Computed values

surface reaction CH3C(CH)CH(a) → CH3C(C)CH(a) + H(a) on the N termination of ε-TaN(10-11) | r²SCAN+rVV10//rev-vdW-DF2 (remark: the same calculation in rev-vdW-DF2 missed its lab check; the barrier may be far too high, as the path may not begin at the reactant's lowest pose) | activation barrier from the adsorbed reactant: 1.11 eV
the reaction Ru(acac)3* → Ru(acac)2* + acac* on Ru(0001), acac: acetylacetonate | r²SCAN+rVV10//rev-vdW-DF2 (remark: the same calculation in rev-vdW-DF2 missed its lab check; an adsorbed state has a lower form, perhaps behind a barrier; DFT didn't follow the whole path) | activation barrier from the adsorbed reactant: 0.37 eV
surface reaction SiHCH2CHCH2(a) → CH2CHCH2(a) + SiH(a) on Si-terminated MnP-structured RhSi(011) (axes b < a < c) | rev-vdW-DF2 (remark: this method missed its lab check) | activation barrier from the adsorbed reactant: 0.45 eV
dissociation of adsorbed CH3O into CH3* and O* on Al-terminated RuAl(100) | r²SCAN+rVV10//rev-vdW-DF2 (remark: the same calculation in rev-vdW-DF2 missed its lab check) | activation barrier from the adsorbed reactant: 1.79 eV
reaction Al(CH3)3* → Al(CH3)2* + CH3* on Al/Ni-terminated NiAl(110) precovered with 2.4 acac per nm², 1.64 nm² cell, acac: acetylacetonate | optB88-vdW//rev-vdW-DF2 (remark: the same calculation in rev-vdW-DF2 missed its lab check on clean surfaces' barriers) | activation barrier from the adsorbed reactant: 0.31 eV | energy of the transition state relative to the gas-phase reactant: -0.39 eV
the reaction cyclo[CCH2CHCHCHCHCHCH]* → CH2CCHCHCHCHCHCH* on Al-terminated θ-CuAl2(001) | RPBE//rev-vdW-DF2 | activation barrier from the adsorbed reactant: 1.23 eV
SiHCH3* → CH3* + SiH* on Si-terminated CoSi2(111) | RPBE//rev-vdW-DF2 | activation barrier from the adsorbed reactant: 1.43 eV
reaction Ir(EtCp)(cod)* → Ir(EtCp)* + cod* on Al/Ir-terminated IrAl(110), cod: 1,5-cyclooctadiene | RPBE//rev-vdW-DF2 (remark: the path may rise further; only an estimate, as no saddle converged; the reactant is unbound in this method, so this means little) | activation barrier from the adsorbed reactant: 1.78 eV
the reaction SiCH3* → CH3* + Si* on W(110) | r²SCAN+rVV10//rev-vdW-DF2 (remark: the same calculation in rev-vdW-DF2 missed its lab check) | activation barrier from the adsorbed reactant: 1.29 eV
the reaction Mo(CH2CCH2)Cp(CO)2* → MoCp(CO)2* + CH2CCH2* on Mo(111) | optB88-vdW//rev-vdW-DF2 (remark: the same calculation in rev-vdW-DF2 missed its lab check) | activation barrier from the adsorbed reactant: 0.69 eV
dissociation of adsorbed Al(C2H5)3Cl into Al(C2H5)3* and Cl* on Al-terminated Al3Ti(110) | optB88-vdW//rev-vdW-DF2 (remark: the same calculation in rev-vdW-DF2 missed its lab check; only an estimate, as no saddle converged; a reactant or product has no intact minimum; further bonds break past the saddle) | activation barrier from the adsorbed reactant: 0.41 eV
reaction IrCp(CO)2* → Ir(cyclo[CCHCHCHCH])(CO)2* + H* on Si-terminated IrSi(011) (axes b < a < c) | RPBE//rev-vdW-DF2 | activation barrier from the adsorbed reactant: 0.57 eV | energy of the transition state relative to the gas-phase reactant: 0.24 eV
SiH* dissociation into H* and Si* on CO-covered Rh(111) (CO coverage 7.9 nm⁻²), slab cell with a surface area of 1.01 nm² | optB88-vdW//rev-vdW-DF2 (remark: the same calculation in rev-vdW-DF2 missed its lab check on clean surfaces' barriers; the barrier may be too high, as the path starts above the reactants' lowest state) | activation barrier from the adsorbed reactant: 0.55 eV | reverse activation barrier from the separately adsorbed products: 0.41 eV
elementary step Ta(CO)* → Ta* + CO* on the Al-terminated Al3Ta(110) slab | rev-vdW-DF2 (remark: this method missed its lab check) | activation barrier from the adsorbed reactant: 1.64 eV
*CCHCO → *CCHC + *O over Ir(211) | r²SCAN+rVV10//rev-vdW-DF2 (remark: the same calculation in rev-vdW-DF2 missed its lab check) | activation barrier from the adsorbed reactant: 1.61 eV
decomposition of chemisorbed or physisorbed AlCl3 to surface-bound AlCl2 and Cl on Al/Rh-terminated RhAl(110) | r²SCAN+rVV10//rev-vdW-DF2 (remark: the same calculation in rev-vdW-DF2 missed its lab check; it probably has a faster way to split; the top lies below the separated reactants or products) | activation barrier from the adsorbed reactant: -0.07 eV | energy of the transition state relative to the gas-phase reactant: -2.21 eV
Si3H8(ads) → SiH3SiHSiH3(ads) + H(ads) on Si-terminated tetragonal MoSi2(112) | rev-vdW-DF2 (remark: this method missed its lab check) | activation barrier from the adsorbed reactant: 0.38 eV | energy of the transition state relative to the gas-phase reactant: -0.16 eV
SiCl2F2(a) → SiClF2(a) + Cl(a) step on the C49-TiSi2(021) slab terminated by Si (bulk cell with a < c < b) | RPBE//rev-vdW-DF2 (remark: the saddle is mainly another motion than the bond's breaking; the reactant is unbound in this method, so this means little) | activation barrier from the adsorbed reactant: 0.84 eV
decomposition of adsorbed CH2CH to adsorbed CH2 and adsorbed CH on Al/Co-terminated CoAl(110) | RPBE//rev-vdW-DF2 | activation barrier from the adsorbed reactant: 1.31 eV
dissociation of adsorbed CHNH into HCN* and H* on Si-terminated NbSi2(10-12) | rev-vdW-DF2 (remark: this method missed its lab check; the surface itself rearranges) | activation barrier from the adsorbed reactant: 0.97 eV
reaction CH3N* → CH2N* + H* on Si-terminated ZrSi2(021) (axes c < a < b) | RPBE//rev-vdW-DF2 | activation barrier from the adsorbed reactant: 1.01 eV
*HCOOH → *HCOO + *H over Ni(111) | RPBE//rev-vdW-DF2 | activation barrier from the adsorbed reactant: 0.45 eV | energy of the transition state relative to the gas-phase reactant: 0.40 eV
the reaction CHCN* → CH* + CN* on Si-terminated NiSi2(111) | rev-vdW-DF2 (remark: this method missed its lab check) | activation barrier from the adsorbed reactant: 1.81 eV
*CH2CNHCH2 → *CH2CNHCH + *H over Co(0001) | rev-vdW-DF2 (remark: this method missed its lab check) | activation barrier from the adsorbed reactant: 0.41 eV